Computed values

We ran r2SCAN on the oxygen vacancy (V_O) close to the interface of arsenic-terminated In0.5Ga0.5As(001) with Al2O3 (3.6 Å into the amorphous Al2O3 from interface 2, the lower As-terminated (001) face of In0.5Ga0.5As against Al2O3, at a site bonded to 3 Al, Fermi level at the VBM of In0.5Ga0.5As, against O2 molecules) (remark: one site in one model; includes a wider rearrangement of the stack; not converged with the cell's size; not checked against measurements) and found that its formation energy of the 0 charge state is 6.72 eV. We ran rev-vdW-DF2 on SiH2Cl adsorbed on the N(CH3)2-precovered Si-terminated TaSi2(10-12) surface (3.9 N(CH3)2/nm²) (1.53 nm² surface supercell) (remark: this method missed its lab check on clean surfaces; the layer rearranges into a higher form than its reference, and a lower one may exist) and found that its formation energy (gas-phase references: SiH4, HCl, H2) is -1.15 eV and its change in adsorption energy relative to the clean surface (positive = weaker binding) is 0.61 eV.